Calculated properties

Task: estimate the r2SCAN meta-GGA result for Mg2Sc2Te5 (Cm, No. 8).
Answer: mean atomic volume 29.6 Å³/atom

Q: What does r²SCAN+U+rVV10 give for Mo2NiO7 (C2, No. 5)?
A: The mean atomic volume is 12.8 Å³/atom.

Task: estimate the r2SCAN meta-GGA result for the (331) surface of Fe3Al (Fm-3m).
Answer: γ_surf 2.29 J/m^2

Task: estimate the r²SCAN+rVV10 result for GeMoNaP3 (P3m1, No. 156).
Answer: shear modulus G 40 GPa and Young's modulus E 101 GPa

Q: What does r2SCAN meta-GGA give for MgAl2O4 (Pmn21)?
A: The density is 2.78 g cm⁻³, the energy relative to competing phases is 146 meV per atom and the atomization energy per atom is 6.00 eV/atom.
In experiments on MgAl2O4 (Fd-3m), the density is 3.578 g/cm³ (single crystal) and the cohesive energy is 6.101 eV per atom.

Task: estimate the r²SCAN+rVV10 result for MoNbS5Zr (Cm, No. 8).
Answer: mean atomic volume 18.7 Å³/atom

Q: What does r2SCAN meta-GGA give for CCaV (Cmcm, No. 63) (NM calculation)?
A: The density is 2.75 g cm⁻³, the atomization energy per atom is 5.12 eV/atom and the N(EF) is 0.713 per eV per atom.

Task: estimate the DFT (PBEsol) result for Al8Ga6IrSc16Zn (Fm-3m, No. 225).
Answer: density 4.58 g cm⁻³, energy relative to competing phases 44 meV per atom and N(EF) 0.44 per eV per atom